compound & case & theory & remark & result \\
\hline
near-interfacial V_Si center in a HfO$_{2}$-on-Si(001) stack & 1.7 Å into the Si from interface 1, the upper (001) face of Si against HfO2, at a site bonded to 4 Si, Fermi level at the VBM of Si, against Si & HISS & one site in one model; includes a wider rearrangement of the stack; not converged with the cell's size; not checked against measurements & defect formation energy in charge state +2 2.19 eV; defect formation energy in charge state +1 2.36 eV \\
SiH$_{3}$SiH$_{2}$ adsorbed on the Rh(211) surface & - & RPBE//rev-vdW-DF2 & the same calculation in rev-vdW-DF2 missed its lab check; some starts fell apart, so it may be short-lived & formation energy relative to SiH$_{4}$(g) and H$_{2}$(g) -1.89 eV \\